Simulation summary

[r2SCAN+rVV10] ordered GeTe0.5Se0.5 [R3m]: magnetic moment per atom = 0.00 μB per atom
[HSE06] indium phosphide (InP): computed band-gap energy = 1.35 eV [measured: band gap = 1.35 eV (300 K)]
[r2SCAN+rVV10] Be2LaB3O8 [Cc]: compression modulus = 189 GPa
[HSE06] ordered MgSe0.5S0.5 [Pna21]: lattice thermal conductivity along the most conductive direction at 300 K from the Boltzmann transport equation with HSE06 = 11.46 W/m-K
[HSE06] Cs3RbSnO4 [P21/c]: computed band-gap energy = 3.93 eV
[a learned potential, quasi-harmonic to first order, on a structure that the potential relaxed and DFT didn't] MgP2N4 [R-3]: direction-averaged linear CTE at 300 K (MLIP) = 1.6 10⁻⁶/K, mean α_L (ML potential, 300–1000 K) = 3.1 10⁻⁶/K, Grüneisen parameter γ at 300 K (MLIP) = 0.43, constant-volume temperature derivative of pressure at 300 K from a machine-learned force field = 0.93 MPa/K, α_a(300 K) from a machine-learned interatomic potential = 0.9 10⁻⁶/K, coefficient of thermal expansion in the b direction at 300 K calculated with a machine learning interatomic potential = 0.9 10⁻⁶/K
[r2SCAN] Pd4Au5 [C2/m]: magnetic moment per atom = 0.00 μB per atom
[r2SCAN+rVV10] NaVMoO6 [P1]: average volume per atom = 11.9 Å^3/atom
[r2SCAN] Sc2GeN [P63/mmc]: volumetric mass density = 4.78 g/cm^3, energy relative to competing phases = 100 meV/atom, cohesive energy = 5.61 eV/atom, DOS(E_F) = 0.27 per eV per atom
[r2SCAN+rVV10] Al2GaCa3KGe3O14 [Cm]: average volume per atom = 13.4 Å^3/atom
[r2SCAN+rVV10] lead tin sulfide (PbSnS2) [Pmc21]: average volume per atom = 25.2 Å^3/atom
[PBEsol] Ti2B2C(11-28) surface [P63/mmc]: surface energy σ = 3.55 J/m²
[Boltzmann equation in r2SCAN+U] actinium chromium oxide (Ac2CrO6) [C2/c], temperature: 600: mean relative phonon linewidth at 600 K (BTE, r2SCAN+U) = 10.17 %
[r2SCAN] B4As3P [Pmn21]: G = 147 GPa, E-modulus = 332 GPa
[r2SCAN with independent particles and HSE06's gap] Si3F10 [Pm], gap: HSE06, wavelength: 589, thickness: 500: polarization-dependent absorption edge shift = 4.53 eV, α at λ = 589 nm = 0.00 per μm, theoretical maximum solar cell efficiency for a film 500 nm thick = 3.2 %, high-frequency dielectric constant ε_∞ in the independent-particle approximation = 1.76, Abbe number = 9.6
[r2SCAN] BaSiO3 [C2/c]: average volume per atom = 17.1 Å^3/atom
[r2SCANh] neodymium protactinium oxide (NdPaO4) [R-3m] (remark: without LO-TO splitting): highest phonon wavenumber at q = 0 (without LO–TO splitting) = 629 cm^-1
[r2SCAN] hafnium zirconium nitride (HfZrN) [Cmmm], (310)-oriented surface: vacuum work function = 3.79 eV
[r2SCAN+rVV10] cadmium iodide (CdI) [P-3m1]: heat of formation = -0.48 eV/atom
[r2SCAN] Rb2W3O12Te [P31c]: volumetric mass density = 6.11 g/cm^3, energy relative to competing phases = -12 meV/atom, cohesive energy = 5.60 eV/atom
[r2SCAN] MnGeO4 [P2/c] (remark: without scattering by spins): κ_L along a at 300 K (BTE, r2SCAN) = 28.48 W/m-K, lattice thermal conductivity along the b axis at 300 K (BTE, r2SCAN) = 28.62 W/m-K, lattice contribution to the c-axis thermal conductivity at 300 K from Boltzmann transport theory at the r2SCAN level = 31.90 W/m-K, isotopically pure average lattice thermal conductivity at 300 K (r2SCAN, BTE) = 30.37 W/m-K, largest principal value of the r2SCAN BTE lattice thermal conductivity tensor at 300 K = 32.42 W/m-K
[r2SCAN] Mo2FeCaBa2O9 [Pc]: volumetric mass density = 6.04 g/cm^3, energy relative to competing phases = 83 meV/atom, cohesive energy = 5.73 eV/atom, DOS(E_F) = 0.15 per eV per atom
[r2SCAN] MgAgCs3Se2I2(105) surface [I-4m2]: surface energy σ = 0.25 J/m²
[r2SCAN+rVV10] half-Heusler BiCoHf: heat of formation = -0.34 eV/atom
[r2SCAN] Be4TeO7 [F-43m]: compression modulus = 201 GPa
[r2SCAN] nickel chromium tungsten oxide (Ni2CrWO8) [Amm2]: maximum on-site magnetic moment = 1.61 Bohr magnetons, magnetization = 0.00 T, ferromagnetic stabilization energy relative to the lowest competing magnetic order = -11 meV per magnetic atom
[HSE06] Al6Ba3Si2O16 [P1]: computed band-gap energy = 6.06 eV
[PBEsol] Hf12Ti8Be2Ga5Sb9 [P-62m]: heat of formation = -0.59 eV/atom
[r2SCAN+D4] Lu2GeI2 [R-3m], temperature: 300: lattice contribution to the c-axis thermal conductivity at 300 K from Boltzmann transport theory at the r2SCAN level = 0.59 W/m-K
[r2SCAN+U] Ca2AgNi2V2O12As [I41/acd]: Λ_50 (r2SCAN+U phonon BTE, 300 K) = 34.4 nm, four-phonon contribution to the total scattering rate of heat-carrying phonons at 300 K (BTE, r2SCAN+U) = 6.0 %
[r2SCAN] Ti-Zn-Al compound Ti3Zn4Al5 [Pmmm]: volumetric mass density = 5.00 g/cm^3, energy relative to competing phases = -2 meV/atom, cohesive energy = 3.57 eV/atom, DOS(E_F) = 0.34 per eV per atom
[r2SCAN] Cs3AlO3 [P21/c]: heat of formation = -2.09 eV/atom